Computed values

Compound  System  Theory  r_H–I (bond formed during the reaction) [Å]  Mayer bond order of the H–I bond formed in the reaction
the reactant complex of the gas-phase protolysis CuI + H2O2 → Cu(OOH) + HI  singlet  ωB97X-D3(BJ)  4.86  0.00